DFT results

Formula, Space group, System, Theory, Remark, Result
cubic yttrium(III) oxide, -, "complex of a fluorine substitutional on oxygen and a fluorine substitutional on oxygen, charge +1, spin 1/2, about C1 symmetry, nucleus: O with 4 Y at 2.21 to 2.30 Å, 4.66 Å from the atom with the most spin", r²SCAN on HSE06 geometries, this charge is never the stable one; in a test radical the isotropic part was over 25% off the all-electron value, isotropic hyperfine parameter a for ¹⁷O -16.5 MHz; ¹⁷O anisotropic hfi parameter (A∥ − a)/2 -3.93 MHz
alpha-aluminium oxide, -, "complex of a chlorine substitutional on oxygen and a silicon substitutional on aluminum, charge -1, spin 1/2, about C1 symmetry, nucleus: O with 1 Si at 1.87 Å and 3 Al at 1.88 to 1.95 Å, 1.87 Å from the atom with the most spin", PBEsol on HSE06 geometries, -, isotropic hyperfine parameter a for ¹⁷O -20.2 MHz; ¹⁷O anisotropic hfi parameter (A∥ − a)/2 -5.68 MHz; eQV_zz/h at the ¹⁷O nucleus -1.72 MHz; local spin population from Voronoi analysis 0.044 electrons
beta-Ga2O3, C2/m, "Li on Ga's site next to N on O's site, charge +2, spin 1/2, on the Ga site with 4 O at a mean 1.84 Å and the O site with 3 Ga at a mean 1.87 Å, about C1 symmetry, nucleus: O with 4 Ga at 1.88 to 2.10 Å, 3.63 Å from the atom with the most spin", PBEsol on HSE06 geometries, -, isotropic hyperfine parameter a for ¹⁷O -9.80 MHz; ¹⁷O anisotropic hfi parameter (A∥ − a)/2 -1.47 MHz; eQV_zz/h at the ¹⁷O nucleus -2.45 MHz; local spin population from Voronoi analysis 0.009 electrons
hafnon (hafnium(IV) silicate), -, "complex of a boron substitutional on silicon and a nitrogen substitutional on oxygen, charge +3, spin 1/2, about C1 symmetry, nucleus: O with 1 B at 1.41 Å and 2 Hf at 2.13 to 2.34 Å, 2.58 Å from the atom with the most spin", HSE06, -, isotropic hyperfine parameter a for ¹⁷O -0.04 MHz; ¹⁷O anisotropic hfi parameter (A∥ − a)/2 -1.74 MHz; eQV_zz/h at the ¹⁷O nucleus -4.43 MHz; nuclear quadrupole coupling asymmetry η 0.66; local spin population from Voronoi analysis 0.011 electrons; spin-up minus spin-down p occupation in the atom's PAW sphere 0.007 electrons
low quartz (silicon(IV) oxide), -, "complex of a hafnium substitutional on silicon and a zirconium substitutional on silicon, charge -1, spin 1/2, about C1 symmetry, nucleus: O with 2 Si at 1.61 to 1.62 Å, 3.58 Å from the atom with the most spin", PBEsol on HSE06 geometries, "a lower, rearranged state exists", isotropic hyperfine parameter a for ¹⁷O -18.3 MHz; ¹⁷O anisotropic hfi parameter (A∥ − a)/2 -0.94 MHz; eQV_zz/h at the ¹⁷O nucleus -4.99 MHz; local spin population from Voronoi analysis 0.030 electrons
o-hafnium dioxide, Pca2₁, "complex of a zirconium substitutional on hafnium and an oxygen-site vacancy, charge +1, spin 1/2, on the O site with 3 Hf at a mean 2.10 Å, about C1 symmetry, nucleus: O with 4 Hf at 2.09 to 2.34 Å, 4.46 Å from the atom with the most spin", r²SCAN on HSE06 geometries, the electron may be partly the host's own; in a test radical the isotropic part was over 25% off the all-electron value, isotropic hyperfine parameter a for ¹⁷O -15.5 MHz; ¹⁷O anisotropic hfi parameter (A∥ − a)/2 -4.39 MHz
antiferrodistortive strontium titanium oxide, -, "molybdenum substitutional on titanium, charge +1, spin 1/2, about C1 symmetry, nucleus: O with 1 Mo at 1.86 Å, 1 Ti at 2.14 Å and 2 Sr at 2.69 to 2.73 Å, 1.86 Å from the atom with the most spin", HSE06, some of the distortion may be the host's own, isotropic hyperfine parameter a for ¹⁷O 3.08 MHz; ¹⁷O anisotropic hfi parameter (A∥ − a)/2 -1.64 MHz; eQV_zz/h at the ¹⁷O nucleus 0.49 MHz; nuclear quadrupole coupling asymmetry η 0.88; local spin population from Voronoi analysis -0.016 electrons; Ns↑ − Ns↓ in the atom's PAW sphere -0.001 electrons
monoclinic ZrO2, P21/c, "Ga on Zr's site next to Ta on Zr's site, charge -1, spin 1/2, about C1 symmetry, nucleus: O with 1 Ta at 2.02 Å and 2 Zr at 2.11 to 2.15 Å, 2.02 Å from the atom with the most spin", HSE06, -, isotropic hyperfine parameter a for ¹⁷O 3.56 MHz; ¹⁷O anisotropic hfi parameter (A∥ − a)/2 -2.70 MHz; eQV_zz/h at the ¹⁷O nucleus -1.53 MHz; nuclear quadrupole coupling asymmetry η 0.47; local spin population from Voronoi analysis 0.025 electrons